Simulation summary

* ordered Ga₀.₆₂₅Al₀.₃₇₅P₀.₂₅As₀.₇₅ (Pm), V(P)⁰ center (next to 2 Al and 2 Ga), vs. pure elements, 32 atoms/cell: r²SCAN formation energy 3.86 eV
* TiMoCN (P63mc), neutral N vacancy, 32-atom cell, from the pure elements: HSE (remark: doubtful: it includes the strain energy of another functional's geometry) formation energy 1.82 eV
* ZnBa₂Se₃ (Pnma), V(Se)⁰ center (site 3 of 3), vs. pure elements, 48 atoms/cell: GGA-PBEsol formation energy 3.49 eV
* ordered In₀.₅Ga₀.₅P (P-4m2), V(P)⁰ center (site 4 of 4), vs. pure elements, 32 atoms/cell: r²SCAN (remark: doubtful: the cell, or its vacuum, may be too small for this result) formation energy 3.42 eV
* Mg2IrSi2 (P4/mbm), neutral Mg vacancy, 40-atom cell, from the pure elements: r²SCAN formation energy 1.68 eV
* Pt₃TiSe₈ (P-3m1), Fᵢ⁰ center, vs. pure elements, 36 atoms/cell: PET-MAD-S 1.6 (machine-learned potential) (remark: doubtful: it includes the strain energy of another functional's geometry) formation energy -1.80 eV
* Ni₁₂Co₅Fe (Cmmm), V(Co)⁰ center (site 2 of 3), vs. pure elements, 36 atoms/cell: GGA-PBEsol formation energy 1.89 eV
* ZrAgYS₄ (Imma), Hᵢ⁰ center, vs. pure elements, 28 atoms/cell: PET-OMAD-S (machine-learned potential) formation energy 0.58 eV
* SnSCNF (Pnma), V(Sn)⁰ center, vs. pure elements, 40 atoms/cell: r²SCAN+rVV10 (remark: doubtful: it includes the strain energy of another functional's geometry) formation energy 3.73 eV
* ordered Cs₀.₅Rb₁.₅CuAs (Pm), Cs(Rb)⁰ center (next to 4 As, 2 Cs, 4 Cu and 4 Rb), vs. pure elements, 32 atoms/cell: GGA-PBEsol formation energy -0.08 eV
* CoFeLaB₂ (I-4m2), Co(B)⁰ center, vs. pure elements, 25 atoms/cell: PET-OMat-S (machine-learned potential) formation energy 2.06 eV
* SnCuCoSc (F-43m), V(Co)⁰ center, vs. pure elements, 32 atoms/cell: r²SCAN formation energy -0.49 eV
* rorisite (CaFCl) (P4/nmm), V(Cl)⁰ center, in-plane strain: +1.2% biaxial, plane: (001), cell size: 24 atoms, μ_i = μ_i(pure element): LDA (remark: doubtful: it includes the strain energy of another functional's geometry) formation energy 5.13 eV
* ZrNi5Zn7 (C2), neutral Zn vacancy (next to 5 Ni, 8 Zn and 1 Zr), 26-atom cell, from the pure elements: OFR2 (remark: doubtful: it includes the strain energy of another functional's geometry) formation energy 1.53 eV
* In₅Co₂Zr₂Hf₂ (P2/m), In(Hf)⁰ center, vs. pure elements, 33 atoms/cell: SCAN+rVV10 (remark: doubtful: it includes the strain energy of another functional's geometry) formation energy 1.51 eV
* barium disilicide (P4₃32), Siᵢ⁰ center, supercell size: 24 atoms, chemical potential limit: Si-rich: PET-OMat-S (machine-learned potential) formation energy 1.89 eV
* Mo₃NbC₂N₂ (P-6m2), C(N)⁰ center, vs. pure elements, 32 atoms/cell: PET-OMAD-S (machine-learned potential) formation energy 1.47 eV
* ZnLiBO₃ (P-1), V(O)⁰ center (site 5 of 6), vs. pure elements, 48 atoms/cell: HSE (remark: doubtful: it includes the strain energy of another functional's geometry) formation energy 5.55 eV
* ordered In₀.₂₅Ga₀.₇₅Se, V(In)⁰ center in a sheet, vs. pure elements, 32 atoms/cell: r²SCAN formation energy 2.79 eV
* CoCa₅O₆ (C2/m), Hᵢ⁰ center, vs. pure elements, 36 atoms/cell: r²SCAN+rVV10 (remark: doubtful: it includes the strain energy of another functional's geometry) formation energy 0.79 eV
* Cu₄AgCa₂As₃ (P-4m2), V(Ca)⁰ center, vs. pure elements, 30 atoms/cell: GGA-PBEsol formation energy 3.30 eV
* Cs2PdH2 (I4/mmm), neutral Pd vacancy, 25-atom cell, from the pure elements: HSE (remark: doubtful: it includes the strain energy of another functional's geometry) formation energy 1.21 eV
* IrTi₂ (I4/mmm), Ir(Ti)⁰ center, supercell size: 27 atoms, chemical potential limit: Ir-rich: r²SCAN formation energy -0.79 eV
* CdPb₂Se₃ (P-3m1), Pb(Cd)⁰ center, vs. pure elements, 24 atoms/cell: HSE formation energy 0.15 eV